Simulation summary

HSE12s run on Cs2AuCl (No. 63) finished: theoretical band gap = 0.77 eV